Compound & Space group & Functional & Result \\
\hline
MgEuH4 & #36 & r2SCAN & electron effective mass for density of states calculations 0.89 m₀; conduction-band effective DOS at 300 K 2.1e+19 cm^-3; separation between the lowest conduction band and the next one of the same spin 1.06 eV; absolute energy difference between the majority- and minority-spin conduction band edges 0.34 eV; hole effective mass 5.3 m₀; hole density-of-states effective mass 4.0 m₀ \\
Ca4SbAsBr2 & P2/m & r²SCAN+rVV10 & electron effective mass for density of states calculations 0.78 m₀; conduction-band effective DOS at 300 K 1.7e+19 cm^-3; energy separation to the next conduction band 0.01 eV; hole effective mass 0.79 m₀; hole density-of-states effective mass 1.4 m₀; effective valence band density of states (300 K) 3.9e+19 cm^-3 \\
TiMnRbS3 & #2 & r2SCAN & electron effective mass for density of states calculations 3.2 m₀; conduction-band effective DOS at 300 K 1.5e+20 cm^-3; separation between the lowest conduction band and the next one of the same spin 0.13 eV; absolute energy difference between the majority- and minority-spin conduction band edges 0.02 eV; hole effective mass 7.6 m₀; hole density-of-states effective mass 7.3 m₀ \\
Y2ZnO4 & Fd-3m & r2SCAN & electron effective mass for density of states calculations 0.37 m₀; conduction-band effective DOS at 300 K 5.7e+18 cm^-3; energy separation to the next conduction band 1.58 eV; hole effective mass 2.4 m₀; hole density-of-states effective mass 6.4 m₀; effective valence band density of states (300 K) 4e+20 cm^-3 \\